First-principles data

Cu (Fm-3m), Ag-N pair (Ag on Cu's site and interstitial N), 108-site supercell, 4.03 Å apart, sharing 1 host neighbour, N beside 6 Cu by DFT (r2SCAN) => shortest N-Cu distance 1.91 Å